With B3LYP-D4/C-PCM, we obtain for the transition state in the aqueous cleavage of the Ge-Ge bond of GeH2(GeH3)-GeH3 (a cluster model of germanium) by HF (no further explicit waters, etchant at 1 mol/L, direct path with no adduct; at this point: Ge-F forms, Ge-Ge breaks and H transfer) a length of the Ge–Ge bond to the leaving group of 2.813 Å, a magnitude of the imaginary vibrational frequency of 564 cm⁻¹, a Ge-F distance (forming bond) of 2.769 Å and an angle of the bond being formed to the leaving-group bond of 69 °. With B3LYP-D4/C-PCM, we obtain for the second transition state in the aqueous cleavage of the Ge-Ge bond of Ge(GeH3)(OH)2-GeH3 (a cluster model of germanium) by F⁻ (2 further explicit waters, etchant at 1 mol/L, associative path; at this point: Ge-Ge breaks) a length of the Ge–Ge bond to the leaving group of 3.538 Å and a magnitude of the imaginary vibrational frequency of 46 cm⁻¹.